Calculated properties

## tetragonal Ca1 Ir1 Ru1 Si2 (I-4m2, No. 119)
PET-OMAD-S (machine-learned potential) results
elastic constant C44: 66.77 GPa
Poisson's ratio (Hill average): 0.260
longitudinal speed of sound in a polycrystal: 5.383 km/s
transverse speed of sound in a polycrystal: 3.066 km/s
elastic Debye temperature: 398.3 K

## ZrSn3S7Se (R3m)
PET-OMat-S (machine-learned potential) results
elastic constant C44: 17.36 GPa
Poisson's ratio (Hill average): 0.249
longitudinal speed of sound in a polycrystal: 3.852 km/s
transverse speed of sound in a polycrystal: 2.226 km/s
elastic Debye temperature: 252.2 K

## tetragonal C4 Hf3 Nb1 (P4/mmm, No. 123)
PET-MAD-S 1.6 (machine-learned potential) results
elastic constant C44: 146.8 GPa
Poisson's ratio (Hill average): 0.198
longitudinal speed of sound in a polycrystal: 6.353 km/s
transverse speed of sound in a polycrystal: 3.901 km/s
elastic Debye temperature: 558.1 K

## Sc2NiAg (Fm-3m)
GGA-PBEsol results
elastic constant C44: 38.84 GPa
Poisson's ratio (Hill average): 0.354
longitudinal speed of sound in a polycrystal: 4.951 km/s
transverse speed of sound in a polycrystal: 2.350 km/s
elastic Debye temperature: 304.3 K

## cubic Co1 Ga1 Hf1 Mg1 (F-43m, No. 216)
HSE06 results
remark: doubtful: a missing or small moment may come from starting with too little spin, or none
elastic constant C44: 75.12 GPa

## trigonal C3 Ta4 Zr2 (P3m1, No. 156)
PET-OMAD-S (machine-learned potential) results
elastic constant C44: 59.25 GPa
Poisson's ratio (Hill average): 0.305
longitudinal speed of sound in a polycrystal: 4.944 km/s
transverse speed of sound in a polycrystal: 2.616 km/s
elastic Debye temperature: 357.1 K

## rhombohedral H2 Hf1 Te1 (R-3m, No. 166)
PET-OMAD-S+D3(BJ) (machine-learned potential) results
elastic constant C44: 7.48 GPa
Poisson's ratio (Hill average): 0.302

## trigonal N4 Nb2 Ti1 Zr1 (P3m1, No. 156)
PET-OMAD-S (machine-learned potential) results
elastic constant C44: 130.8 GPa
Poisson's ratio (Hill average): 0.271
longitudinal speed of sound in a polycrystal: 7.798 km/s
transverse speed of sound in a polycrystal: 4.368 km/s
elastic Debye temperature: 661.6 K

## BGa3Al4N8 (P3m1)
PET-MAD-S 1.6 (machine-learned potential) results
elastic constant C44: 101.2 GPa
Poisson's ratio (Hill average): 0.328
Vickers hardness (empirical estimate): 11.95 GPa
longitudinal speed of sound in a polycrystal: 8.342 km/s
transverse speed of sound in a polycrystal: 4.217 km/s
elastic Debye temperature: 647.8 K

## tetragonal Ca2 F7 K3 (I4/mmm, No. 139)
PET-MAD-S 1.6 (machine-learned potential) results
elastic constant C44: 16.75 GPa
Poisson's ratio (Hill average): 0.273
longitudinal speed of sound in a polycrystal: 5.585 km/s
transverse speed of sound in a polycrystal: 3.120 km/s
elastic Debye temperature: 396.1 K

## rhombohedral Cs1 Ir1 S2 (R-3m, No. 166)
SevenNet-l3i5 (machine-learned potential) results
elastic constant C44: 22.22 GPa
Poisson's ratio (Hill average): 0.333
longitudinal speed of sound in a polycrystal: 4.077 km/s
transverse speed of sound in a polycrystal: 2.041 km/s
elastic Debye temperature: 239.2 K

## tetragonal C4 Hf1 Ti4 (I4/m, No. 87)
MACE-MPA-0 (machine-learned potential) results
elastic constant C44: 142.4 GPa
Poisson's ratio (Hill average): 0.223
longitudinal speed of sound in a polycrystal: 8.077 km/s
transverse speed of sound in a polycrystal: 4.822 km/s
elastic Debye temperature: 698.8 K

## tetragonal Au1 La1 O1 (P4/nmm, No. 129)
GGA-PBEsol results
elastic constant C44: 7.92 GPa
Poisson's ratio (Hill average): 0.386

## HgCd3STe3 (P3m1)
MACE-MPA-0 (machine-learned potential) results
elastic constant C44: 10.32 GPa
Poisson's ratio (Hill average): 0.344
longitudinal speed of sound in a polycrystal: 2.996 km/s
transverse speed of sound in a polycrystal: 1.459 km/s
elastic Debye temperature: 150.4 K

## Hf2Sn (P63/mmc)
PET-OMat-S (machine-learned potential) results
elastic constant C44: 38.48 GPa
Poisson's ratio (Hill average): 0.317
longitudinal speed of sound in a polycrystal: 3.839 km/s
transverse speed of sound in a polycrystal: 1.988 km/s
elastic Debye temperature: 237.6 K

## cubic Hf2 Mn1 Pd1 (Fm-3m, No. 225)
GGA-PBEsol results
elastic constant C44: 59.63 GPa
Poisson's ratio (Hill average): 0.354
longitudinal speed of sound in a polycrystal: 4.375 km/s
transverse speed of sound in a polycrystal: 2.080 km/s
elastic Debye temperature: 274.1 K

## rhombohedral C1 Nb1 Ti1 (R3m, No. 160)
PET-OMAD-S (machine-learned potential) results
elastic constant C44: 28.30 GPa
Poisson's ratio (Hill average): 0.358

## hexagonal Cd1 Sn1 Sr1 (P63mc, No. 186)
PET-OMat-S (machine-learned potential) results
elastic constant C44: 32.84 GPa
Poisson's ratio (Hill average): 0.223
longitudinal speed of sound in a polycrystal: 3.456 km/s
transverse speed of sound in a polycrystal: 2.063 km/s
elastic Debye temperature: 219.3 K

## rhombohedral Ba3 Lu4 O9 (R-3, No. 148)
MACE-MPA-0 (machine-learned potential) results
elastic constant C44: 43.94 GPa
Poisson's ratio (Hill average): 0.284
longitudinal speed of sound in a polycrystal: 4.849 km/s
transverse speed of sound in a polycrystal: 2.663 km/s
elastic Debye temperature: 347.9 K

## Ti4GaSnN2 (P-6m2)
MACE-MPA-0 (machine-learned potential) results
elastic constant C44: 98.16 GPa
Poisson's ratio (Hill average): 0.229
longitudinal speed of sound in a polycrystal: 6.617 km/s
transverse speed of sound in a polycrystal: 3.921 km/s
elastic Debye temperature: 540.0 K

## cubic Li1 Mg1 Pt1 Sn1 (F-43m, No. 216)
GGA-PBEsol results
elastic constant C44: 76.35 GPa
Poisson's ratio (Hill average): 0.298
longitudinal speed of sound in a polycrystal: 4.275 km/s
transverse speed of sound in a polycrystal: 2.293 km/s
elastic Debye temperature: 299.5 K

## Sn2TiS2Se4 (P-3m1)
rVV10 results
elastic constant C44: 7.21 GPa
Poisson's ratio (Hill average): 0.288

## cubic Cu1 Nb1 Ti2 (Fm-3m, No. 225)
GGA-PBEsol results
elastic constant C44: 71.45 GPa
Drude plasma energy (mean over directions): 3.797 eV
resistivity times mean free path, ρλ (mean over directions): 10.39 10⁻¹⁶ Ω m²
Poisson's ratio (Hill average): 0.317
longitudinal speed of sound in a polycrystal: 5.729 km/s
transverse speed of sound in a polycrystal: 2.964 km/s

## cubic Co4 Nb1 Rh1 (F-43m, No. 216)
GGA-PBEsol results
elastic constant C44: 101.0 GPa
largest spin moment on one atom: 1.397 μB
Poisson's ratio (Hill average): 0.320
longitudinal speed of sound in a polycrystal: 6.099 km/s
transverse speed of sound in a polycrystal: 3.139 km/s
elastic Debye temperature: 457.6 K